r²SCAN gives an O vacancy with 2 of its neighboring O swapped for 2 N, near the a-Al$_{2}$O$_{3}$/a-SiO$_{2}$ interface (1.2 Å into the amorphous Al2O3 from interface 1) (remark: one site in one model; a nearby site is lower; a lower state of another sort isn't counted; includes a wider rearrangement of the stack; a lower structure may be missing; not checked against measurements) a passivation energy relative to N$_{2}$ and O$_{2}$ molecular reservoirs (negative = exothermic), E$_{F}$ at midgap of amorphous Al$_{2}$O$_{3}$ of 5.92 eV.

HSE predicts that an O vacancy with 2 N in place of 2 O beside it near the interface of amorphous HfO2 on amorphous In2O3 (2.0 Å into the amorphous HfO2 from interface 1) (remark: one site in one model; a lower state of another sort isn't counted; a lower structure may be missing; the defect moves or rebonds away from this site; a nearby site is lower; an unsure charge correction; not checked against measurements) has a passivation energy relative to N$_{2}$ and O$_{2}$ molecular reservoirs (negative = exothermic), E$_{F}$ at midgap of amorphous In$_{2}$O$_{3}$ of 4.71 eV.